| Compound | System | Theory | Remark | Smallest-magnitude principal component of A(²⁷Al) [MHz] | Aluminum-27 A-tensor principal value ranked second by magnitude [MHz] | Principal ²⁷Al hyperfine coupling of largest magnitude [MHz] |
|---|---|---|---|---|---|---|
| 2H-AlN | magnesium substitutional on aluminum next to a boron substitutional on aluminum (Mg_{Al}–B_{Al}), charge +1, spin 1, about Cs symmetry, nucleus: Al with 4 N at 1.86 to 1.90 Å, 1.9 Å from the atom with the most spin, mean of 2 alike | HSE06 | the isotropic part lacks core polarization | -12.2 | -13.7 | -14.9 |